DFT results

HSE06 gives MgZn3Se4 (space group I-42m) an enthalpy of formation of -1.00 eV atom⁻¹.
r2SCAN predicts that Fe2Co3Al intermetallic (space group P-3m1, trigonal) has an enthalpy of formation of -0.34 eV atom⁻¹.
r2SCAN gives Nd11Ni4In9 (space group Cmmm) an enthalpy of formation of -0.58 eV atom⁻¹.
r2SCAN+rVV10 predicts that rubidium barium antimonide (RbBa2Sb5) (space group Cmc2_1, orthorhombic) has an enthalpy of formation of -0.81 eV atom⁻¹.
r2SCAN gives β-NiZn (space group Pm-3m) (no spin) an enthalpy of formation of -0.23 eV atom⁻¹.
r2SCAN predicts that FeMn3ScYGe4 (space group Pmm2, orthorhombic) has an enthalpy of formation of -0.49 eV atom⁻¹.
r2SCAN+rVV10 gives barium copper selenide (BaCuSe2) (space group P2_1/c, monoclinic) an enthalpy of formation of -1.22 eV atom⁻¹.
r2SCAN gives Ca8N (space group Fm-3m) an enthalpy of formation of -0.25 eV atom⁻¹.
r2SCAN+U+rVV10 gives magnesium zinc chromium fluoride (Mg3ZnCr8F48) (space group P-1, triclinic) an enthalpy of formation of -2.54 eV atom⁻¹.
r2SCAN gives CoGa2 intermetallic (space group Fddd, orthorhombic) an enthalpy of formation of -0.14 eV atom⁻¹.
r2SCAN+U predicts that calcium molybdenum oxide (Ca2MoO4) (space group Pbca, orthorhombic) has an enthalpy of formation of -2.80 eV atom⁻¹.
r2SCAN gives lutetium zirconium oxide (Lu2ZrO5) (space group C2/c, monoclinic) an enthalpy of formation of -3.77 eV atom⁻¹.